First-principles data

According to PBEsol ΔSCF on r2SCAN+rVV10 geometries, a surface Hf atom (bonded to 6 O, and to N of the adsorbate; 1.3 Å below the adsorbate-free surface's top heavy atom) beside intact adsorbed pyridine on clean m-HfO2(-111) (coverage 0.76 per nm²) (remark: its lab check passed, but had no case like this; its calibration, in a metal, may not carry over; less sure for a transition metal in a compound) has a core-level Hf 4f7/2 binding energy (from the vacuum level of the adsorbate-free surface, calibrated to one measured line) of 21.26 eV.